formula, symmetry, system, theory, theoretical electronic band gap [eV]
C20H14F4O4, P-1, at 2 GPa, HSE06+D3(BJ), 3.45